DFT results

r2SCAN+rVV10 gives a Mo atom (in C12H31MoN4; bonded to 4 N, and to O of the surface) of the adsorbed product of the step O-H* + Mo(NtBu)2(NMe2)2 → O-Mo(NtBu)(NHtBu)(NMe2)2* on α-cristobalite SiO2(101) surface with 4.9 single silanol groups per nm² (θ = 0.61 nm⁻²) (remark: the product may have lower forms) a length of the shortest molybdenum–nitrogen bond of 1.75 Å, a length of the longest molybdenum–nitrogen bond of 2.03 Å, a d(Mo–O_surf) of 2.05 Å and a height above the topmost non-hydrogen atom of the adsorbate-free surface of 2.2 Å.